Calculated properties

[DFT (PBEsol)] Zr₈Sc (I4/mmm) (remark: without LO-TO splitting): maximum zone-center phonon frequency (no LO-TO splitting) = 197 1/cm